formula & symmetry & method & result \\
\hline
Ti2VPtC & P4/mmm & r2SCAN & states at the Fermi level per eV per atom of its element (Ti 3d) 0.58; states at the Fermi level per eV per atom of its element (V 3d) 0.64; states at the Fermi level per eV per atom of its element (Pt 5d) 0.25; states at the Fermi level per eV per atom of its element (C 2p) 0.038 \\
InTi3N2 & P63/mmc & r2SCAN & elastic constant (C11) 346 GPa; elastic constant (C12) 79.5 GPa; elastic constant (C13) 112 GPa; elastic constant (C33) 312 GPa; elastic constant (C44) 116 GPa \\
Ba3Te2 & R-3m & r2SCAN+rVV10 & log moment slope with log volume 0.28; hydrostatic bulk modulus 20.6 GPa \\
Pt7InGe2 & I4/mmm & r2SCAN & states at Fermi level with spin-orbit coupling 0.36 per eV per atom \\
FeNbO$_4$ & Pnc2, orthorhombic & r2SCAN+U & field gradient Vzz (Fe) 1.84 ×10²¹ V/m²; field gradient's asymmetry (Fe) 0.74; field gradient Vzz (Nb) 10.5 ×10²¹ V/m²; field gradient's asymmetry (Nb) 0.52; quadrupole coupling size (Nb) 80.9 MHz; highest NQR line (Nb) 13.2 MHz \\
Ca$_2$Cu$_2$Ag & C2/c, monoclinic & r2SCAN & formation energy -0.15 eV/atom \\
HfZrSbAs & P-3m1 & r2SCAN & states at the Fermi level 0.26 per eV per atom \\
Ca$_2$YSc & P4mm, tetragonal & r2SCAN & interband ε2 (3 eV) 4.1; interband ε2 (5 eV) 3.3 \\